{"compound": "orthorhombic GeO8Sn3", "space_group": "Immm, #71", "system": "V_Sn[0] (site 1 of 2), 24-atom host supercell", "method": "HSE06 hybrid DFT", "calculated gap between filled and empty levels [eV]": 0.416, "net spin moment of the cell [μB]": 4, "largest spin moment on one atom [μB]": 0.593}
{"compound": "Ga2AlNAs2", "space_group": "Pm", "system": "Cd substituting for Al (next to 4 As), 1 in 4", "method": "DFT-LDA", "calculated gap between filled and empty levels [eV]": 0.000}
{"compound": "trigonal S2Se3TeZn6", "space_group": "P3m1, #156", "system": "Se_S[0] (site 2 of 2), 36-atom host supercell", "method": "DFT (PBEsol)", "calculated gap between filled and empty levels [eV]": 0.333}
{"compound": "t-Te", "system": "Sb_Te, dopant: Sb, 1.85%", "method": "DFT (PBE)", "calculated gap between filled and empty levels [eV]": 0.000}
{"compound": "orthorhombic F8FeMg3", "space_group": "Cmmm, #65", "method": "HSE06 hybrid DFT", "calculated gap between filled and empty levels [eV]": 4.393, "largest spin moment on one atom [μB]": 3.739}
{"compound": "tetragonal Hf3Se8Zr", "space_group": "P-4m2, #115", "system": "Cl_Se (site 1 of 4), dopant: Cl, 6.25%", "method": "DFT (PBEsol)", "calculated gap between filled and empty levels [eV]": 0.000}
{"compound": "rhombohedral HgSeTeZn", "space_group": "R3m, #160", "system": "In_Hg, substitution level 1/7", "method": "PBE+D3(BJ)", "calculated gap between filled and empty levels [eV]": 0.000}
{"compound": "kesterite Cu2S4SnZn", "system": "Sn_S[0], 32-atom host supercell", "method": "DFT (PBEsol)", "calculated gap between filled and empty levels [eV]": 0.000}